With r²SCAN+D3(BJ), we obtain for Hf2TiSe4Te2 (C2/m, #12) an E_form of -1.26 eV/atom.

With LAK, we obtain for ordered ZrCuGa0.5Al0.5 (P-6m2, #187) (remark: doubtful: it includes the strain energy of another functional's geometry) an E_form of -0.42 eV/atom.

Calculations on HfPdZnSi2 (I-4m2, #119) with r2SCAN yield an E_form of -0.48 eV/atom.

Calculations on LaPdGa (Imm2, #44) with r²SCAN+SOC yield an E_form of -0.89 eV/atom.

With r²SCAN+rVV10, we obtain for PtAlF6 (C2/m, #12) an E_form of -2.43 eV/atom.

With HSE06, we obtain for Mg4RhNi (P4/mmm, #123) an E_form of -0.33 eV/atom.

Calculations on Hf2GaAs3 (P-4m2, #115) with r2SCAN yield an E_form of -0.81 eV/atom.

With HSE06, we obtain for SnS2 (Pbcn) (remark: doubtful: it includes the strain energy of another functional's geometry) an E_form of -0.21 eV/atom. In the lab, SnS2 (P-3m1) shows a formation enthalpy of -153.6 kJ/mol, or -0.5307 eV/atom (298 K).

Calculations on Ti6PdSb (Pm-3, #200) with r²SCAN-L (remark: doubtful: it includes the strain energy of another functional's geometry) yield an E_form of -0.34 eV/atom.

Calculations on Al3BP4 (R3m, #160) with MACE-MPA-0 (machine-learned potential) yield an E_form of -0.36 eV/atom.

With SCAN+rVV10, we obtain for TiCoGe2Si2 (R3m) an E_form of -0.29 eV/atom.

Calculations on AgPdZn2 (P4/mmm, #123) with WC (remark: doubtful: it includes the strain energy of another functional's geometry) yield an E_form of -0.30 eV/atom.